GGA-PBEsol predicts that AlInPSb (space group P4̄m2) has a formation energy of -0.17 eV per atom.
GGA-PBEsol gives Ti₃Zr₃CN₂ (space group P31m) (m/n superlattice, m = 1, n = 1) a formation energy of -1.08 eV per atom.
r2SCAN-L gives Cr2B3 (space group Cmcm) (remark: doubtful: it includes the strain energy of another functional's geometry) a formation energy of -0.34 eV per atom.
rev-vdW-DF2 predicts that SnAu₃ (space group Imm2) (remark: doubtful: it includes the strain energy of another functional's geometry) has a formation energy of -0.03 eV per atom.
r²SCAN gives Ba2AlGaSn2H2 (space group P3m1) (2 + 2 superlattice) a formation energy of -0.62 eV per atom.
MACE-MPA-0 (machine-learned potential) predicts that SnNiCo (space group Cmcm) has a formation energy of -0.01 eV per atom.
GGA-PBEsol predicts that Al2SbAs (space group Cmmm) (3 + 3 superlattice) has a formation energy of -0.19 eV per atom.
rSCAN gives Au₅Ag₅Pt₂ (space group Pmmm) (m/n superlattice, m = 1, n = 1) (remark: doubtful: it includes the strain energy of another functional's geometry) a formation energy of -0.05 eV per atom.